Simulation summary

Al3Ag4 in No. 1, V_Ag^{0} center (site 3 of 4), 28-atom cell, Al-rich / HSE (remark: doubtful: it includes the strain energy of another functional's geometry) / formation energy: 0.55 eV